DFT results

BeZn3N2O in P4/mmm; SevenNet-0 (machine-learned potential); ΔH_f: -0.5 eV/atom
VNb2 in I4/mmm; PET-OMat-S (machine-learned potential); C11: 214.6 GPa; C12: 144.8 GPa; C13: 146.4 GPa; C33: 214.1 GPa; C44: -22.84 GPa
AuScBaTe3 in Cmcm; DFT-PBEsol; ΔH_f: -1.1 eV/atom
Ta7W in Cmmm; r2SCAN+rVV10; mean density of states in a window of roughly ±0.2 eV centred on E_F: 1.131 states/eV per atom